DFT results

Q: What does r2SCAN meta-GGA give for Hf2InN (space group R3m)?
A: The volume is 16.7 Å³ per atom.

Task: estimate the DFT (PBEsol) result for L10 FeNi (space group P4/mmm) (+2.4% uniaxial strain along [001]).
Answer: mean transverse strain -0.865 %

Task: estimate the r2SCAN+D3(BJ) result for trigonal mercury(II) oxide (HgO) (space group P3221).
Answer: electron effective mass 2.16 electron masses

Task: estimate the HSE06 hybrid DFT result for monoclinic manganese(II) pyrophosphate (Mn2P2O7) (space group C2/m) (lattice fixed to that of Co2P2O7).
Answer: largest spin moment on one atom 4.602 μB

Task: estimate the SOGGA result for trigonal Mg5SrP4 (space group P-3m1).
Answer: volume 20.8 Å³ per atom

Q: What does DFT (PBEsol) give for tetragonal Ru4CrV5 (space group P4/mmm)?
A: The formation energy is -0.24 eV per atom.

Task: estimate the r2SCAN meta-GGA result for Mn3Pt7 (space group C2/m) (spins alternating (010) planes).
Answer: magnetic moment 0.00 μB per atom

Task: estimate the DFT (PBEsol) result for trigonal Mg5CdS6 (space group P3m1).
Answer: volume 22.9 Å³ per atom

Task: estimate the PET-OMat-S (machine-learned potential) result for cubic Cr3Ge (space group Fm-3m) (-1% (111) biaxial strain).
Answer: energy relative to the unstrained cell 2.106 meV/atom and mean in-plane stress, positive in tension -2.635 GPa

Q: What does PET-OMat-S (machine-learned potential) give for LaIr2GaSi (space group I4mm)?
A: The elastic constant C44 is 79.36 GPa, the Poisson's ratio (Hill average) is 0.251, the longitudinal speed of sound in a polycrystal is 4.574 km/s, the transverse speed of sound in a polycrystal is 2.637 km/s and the elastic Debye temperature is 329.7 K.

Task: estimate the DFT (PBEsol) result for orthorhombic PtRu7 (space group Fmm2) (uniaxially strained by +2% along [010], zero transverse strain).
Answer: calculated band gap 0.00 eV

Task: estimate the r2SCAN meta-GGA result for tetragonal NiUC2 (space group P4/nmm).
Answer: density of states within about 0.2 eV of the Fermi level 0.438 states/eV per atom, spin polarisation near the Fermi level 36.00 % and largest spin moment on one atom 1.008 μB